| formula | space group | theory | highest mode slope [cm-1/GPa] | highest mode Gruneisen parameter | least Gruneisen parameter of modes from 50 cm-1 | bulk modulus [GPa] |
|---|---|---|---|---|---|---|
| orthorhombic CaH₄C₄O₆ | C222₁ | r²SCAN | -20.1 | -0.32 | -1.8 | 53 |